Computed values

near-interface V_Si at the polar faces of 4H-SiC under nitrided SiO₂, 0.6 Å into the 4H-SiC from interface 1, the Si face, (0001), of 4H-SiC against nitrided SiO2, at a site bonded to 3 C + 1 N | HSE (remark: one site in one model; this method missed its lab check) | (-2/-3) charge transition level above the VBM of 4H-SiC: 2.97 eV | EC − E(-2/-3) for 4H-SiC: 0.16 eV | ε(-2/-3) − E_VBM, a-SiO₂: 5.53 eV | thermodynamic transition level (-2/-3), energy below the conduction band minimum of amorphous SiO₂: 1.94 eV